When trigonal Pr2O2S(0001) covered by SiO2(001) (P41212) is calculated with r²SCAN+rVV10 with HSE06 band edges (remark: 4f levels left out), the valence-band offset (SiO2 minus Pr2O2S) is -2.29 eV and the conduction-band offset (SiO2 minus Pr2O2S) is 1.39 eV.

When trigonal CaSb2O6(11-20) covered by zircon-type TbAsO4(110) is calculated with r²SCAN+rVV10 with HSE06 band edges (remark: 4f levels left out), the valence-band offset (TbAsO4 minus CaSb2O6) is 0.560 eV and the conduction-band offset (TbAsO4 minus CaSb2O6) is 1.76 eV.

We ran r²SCAN+rVV10 with HSE06 band edges on cubic BP(111)B covered by cubic CeO2(111) and found that its valence-band offset (CeO2 minus BP) is -2.70 eV and its conduction-band offset (CeO2 minus BP) is -1.17 eV.

We ran r²SCAN+rVV10 with HSE06 band edges on R-3 MgTiO3(0001) on F-43m InP(111)B, fit 2 and found that its valence-band offset (MgTiO3 minus InP) is -2.88 eV and its conduction-band offset (MgTiO3 minus InP) is 1.00 eV.

We ran r²SCAN+rVV10 with HSE06 band edges on P-4m2 AlInAs2(112) [zincblende (110)] on C2/c Ba2ZnO3(001), fit 3 and found that its valence-band offset (AlInAs2 minus Ba2ZnO3) is 1.97 eV and its conduction-band offset (AlInAs2 minus Ba2ZnO3) is -1.10 eV.

We ran r²SCAN+rVV10 with HSE06 band edges on orthorhombic As2O5(110) covered by cubic GaN(110) and found that its valence-band offset (GaN minus As2O5) is 1.61 eV and its conduction-band offset (GaN minus As2O5) is 0.826 eV.

We ran r²SCAN+rVV10 with HSE06 band edges on rhombohedral Al2O3(0001) covered by hexagonal WS2(0001) and found that its valence-band offset (WS2 minus Al2O3) is 1.65 eV and its conduction-band offset (WS2 minus Al2O3) is -5.05 eV.

We ran r²SCAN+rVV10 with HSE06 band edges on Pmn21 Cu2HgSiS4(010) on P21/c La2SiO5(10-1) and found that its valence-band offset (Cu2HgSiS4 minus La2SiO5) is 1.75 eV and its conduction-band offset (Cu2HgSiS4 minus La2SiO5) is -2.85 eV.